Calculated properties

Formula, Symmetry, Method, Lowest photon energy with direct absorption coefficient α_dir ≥ 1 μm⁻¹ [eV], Calculated absorption edge offset above Eg [eV], Lowest photon energy with direct absorption coefficient α_dir ≥ 10 μm⁻¹ [eV], Direct-transition absorption coefficient α(589 nm) [per μm], Ideal PCE at 0.5 μm absorber thickness (direct transitions only) [%]
KScSiS4, P21, r²SCAN shifted to the HSE06 gap, 3.55, 0.16, 3.90, 0.00, 1.1